With r²SCAN, we obtain for tetragonal LiB2PN4 in I-42m, No. 121 an energy of formation of -0.85 eV per atom.